GaIn5As6 (P-4m2, No. 115), at 1.5 GPa by SCAN => volume 26.6 Å³ per atom
KSbS2 (R-3m, No. 166) by DFT-PBE => energy of formation -0.70 eV per atom
TaPtTe4 (P2/m) by optB88-vdW => density of states within about 0.2 eV of the Fermi level 0.621 states/eV per atom
Mg2LiGe (Fm-3m, No. 225), on the lattice of LiAg2Ge by DFT-PBE => computed band gap 0.00 eV